compound; case; theory; remark; adsorption energy for molecular (undissociated) adsorption, negative if favourable [eV]
a-HfO2 with an OH site density of 6.7 sites/nm²; "tetrakis(dimethylamido)hafnium adsorbed on a full inhibitor layer of FC6H4NH2 (bound by FC6H4NH2 + OH* → C6H5NF* + H2O; 3.3 per nm²), 1.19 nm² surface unit cell"; ωB97M-V//r2SCAN+rVV10; "not checked against measurements; one patch of a glass that a learned potential made"; -0.94